First-principles data

compound, space group, case, theory, remark, maximum zone-center phonon frequency (no LO-TO splitting) [1/cm]
PbSSnTe, No. 123, -, revTPSS, without LO-TO splitting, 105
AuHf2, No. 139, +1.5% equibiaxial strain in (001), PET-MAD-S 1.6 (machine-learned potential), without LO-TO splitting, 160
D022 TaAl3, I4/mmm, "+2% uniaxial strain along [001], other dimensions held", vdW-DF-C09, without LO-TO splitting, 360
nickeline (NiAs), P63/mmc, "-3% biaxial strain in the (0001) plane, other dimensions held", MACE-MPA-0 (machine-learned potential), without LO-TO splitting, 298
WMoS2Se2, -, "sheet, +3.2% biaxial strain in its plane", GFN1-xTB (tight binding), without LO-TO splitting, 385
Pb4Ga, I4/mmm, -, PET-MAD-S 1.6 (machine-learned potential), without LO-TO splitting, 108
ordered Mg0.5Zn0.5O, No. 8, external pressure of 6 GPa, GGA-PBEsol, without LO-TO splitting, 584
Al4Ga2NP5, No. 156, -, PET-OMAD-S (machine-learned potential), without LO-TO splitting, 694
GeTeZr, No. 129, -, PET-OMat-S+D3(BJ) (machine-learned potential), without LO-TO splitting, 242
INi2P, No. 187, -, vdW-DF-cx, without LO-TO splitting, 309
Ag2GeMnSe4, No. 121, -, PET-OMat-S (machine-learned potential), not the ground state; without LO-TO splitting, 272
SnSe, -, sheet, PET-OMat-S (machine-learned potential), without LO-TO splitting, 194